PET-OMAD-S (machine-learned potential) gives Pt3Cu4 (C2/m) an average volume per atom of 13.0 Å^3/atom.

PBEsol gives V4CrTe4 (I4/m, no. 87) an average volume per atom of 19.5 Å^3/atom.

r2SCAN+rVV10 predicts that YCuSTe (P2_1/c, no. 14) has an average volume per atom of 21.4 Å^3/atom.

r2SCAN gives LiLaRhSi2 (F222) an average volume per atom of 17.9 Å^3/atom.